{"formula": "the reaction CH3CH2OH* → CH3CH2O* + H* on Mo(110) precovered with 2.3 (Cp) per nm²", "case": "1.75 nm² cell", "xc": "harmonic transition-state theory on RPBE//rev-vdW-DF2", "remark": "any barrier to entering the layer is left out", "log₁₀ of the reaction probability per gas-surface collision at 300 °C, without blocking by the layer": -8.7}
{"formula": "reaction Ru(C6H6)(tmm)* → Ru(CH2C(CH)CH2)(C6H6)* + H* on Ru(0001) precovered with 10.1 O per nm²", "case": "1.59 nm² cell, tmm: trimethylenemethane", "xc": "harmonic transition-state theory on RPBE//rev-vdW-DF2", "remark": "any barrier to entering the layer is left out; may be too fast, as any rise to the separated fragments isn't counted", "log₁₀ of the reaction probability per gas-surface collision at 300 °C, without blocking by the layer": -19.5}
{"formula": "surface reaction Rh(hfac)(CO)₂* -> Rh(CF₃C(O)CC(CF₃)O)(CO)₂* + H* over the (111) facet of Rh precovered with 23.5 B per nm²", "case": "1.57 nm² cell, hfac: hexafluoroacetylacetonate", "xc": "harmonic transition-state theory on rev-vdW-DF2", "remark": "this method missed its lab check on clean surfaces' barriers; the layer has a lower arrangement that the search missed; the barrier may be too high, as the path starts above the reactants' lowest state; the surface itself rearranges; the layer rearranges into a higher form than its reference, and a lower one may exist; the search may have missed a lower arrangement of the layer; only an estimate, as no saddle converged; may be too fast, as any rise to the separated fragments isn't counted", "log10 of the reactive sticking coefficient at 300 °C": 0.0}
{"formula": "elementary step N₂H₄* → NH₂NH* + H* on Cl-covered Ir(111) with 7.8 preadsorbed Cl atoms per nm²", "case": "1.03 nm² cell", "xc": "harmonic transition-state theory on r2SCAN+rVV10//rev-vdW-DF2", "remark": "the same calculation in rev-vdW-DF2 missed its lab check on clean surfaces' barriers; the barrier may be too high, as the path starts above the reactants' lowest state; the layer rearranges into a higher form than its reference, and a lower one may exist; the search may have missed a lower arrangement of the layer; any barrier to entering the layer is left out", "log₁₀ of the reaction probability per gas-surface collision at 300 °C, without blocking by the layer": 0.0}